{"formula": "NbNi12Sn3", "sg": "P4/mmm", "xc": "DFT (r2SCAN)", "states at the Fermi level [per eV per atom]": 0.23}
{"formula": "Lu11Y5O24", "sg": "C2", "xc": "DFT (r2SCAN)", "distance to the next valence band [eV]": 0.01}
{"formula": "TiRhCu2", "sg": "I4/mmm", "xc": "DFT (r2SCAN)", "formation energy [eV/atom]": -0.41}
{"formula": "Pd2OCl2 (palladium(II) oxychloride)", "sg": "I4_1/amd", "xc": "DFT (r2SCAN)", "quadrupole coupling size (Cl) [MHz]": 35.6, "highest NQR line (Cl) [MHz]": 17.8}
{"formula": "Ni2Pt3Au", "sg": "P4/mmm", "xc": "DFT (r2SCAN)", "net magnetic moment [μB/atom]": 0.49}
{"formula": "CaRhGe3", "sg": "I4mm", "xc": "DFT (r2SCAN)", "mean Bader charge (Ca) [e]": 1.43, "mean Bader charge (Rh) [e]": -0.94, "mean Bader charge (Ge) [e]": -0.16}
{"formula": "CrMoF5", "sg": "P2_1/c", "xc": "r2SCAN+U shifted to the HSE06 gap", "refractive index at long wavelengths": 1.54, "electronic permittivity": 2.37, "refractive index at 589 nm": 1.56, "birefringence at long wavelengths": 0.018, "birefringence at 589 nm": 0.019, "Abbe number": 48}
{"formula": "RbSbCl6", "sg": "C2/c", "xc": "r2SCAN+rVV10", "volume [Å³/atom]": 27.3}